Computed values

According to B2GP-PLYP-D3(BJ)//ωB97X-D3(BJ), gaseous SbH2(NiPr2) (name: (diisopropylamido)dihydridoantimony) (remark: not checked against measurements) has a vertical ionization energy of 7.70 eV.
According to PBE0-D3(BJ)//ωB97X-D3(BJ), gaseous TiPh(OMe)3 (name: trimethoxo(phenyl)titanium) (remark: not checked against measurements) has a vertical ionization energy of 8.40 eV, an adiabatic ionization energy of 7.77 eV, an adiabatic electron affinity of 0.65 eV and an anion vertical detachment energy of 1.32 eV.